First-principles data

Pb6ZnSTe6 (space group No. 160) by r2SCAN (remark: doubtful: the cells may differ in a second way, such as a distortion that only some of them made, so their differences needn't come from the stated change) -> V/N 32.4 Å^3/atom
Sr2AsCl (space group No. 166) by r2SCAN+rVV10 -> V/N 30.6 Å^3/atom